{"compound": "Au3Cu5Co2Fe2", "space_group": "Cm, No. 8", "method": "DFT-PBEsol", "density of electronic states g(E) within roughly 0.4 eV on either side of the Fermi level [states/eV per atom]": 0.643, "degree of spin polarisation around EF [%]": -51.10, "maximum local spin moment [μB]": 2.777}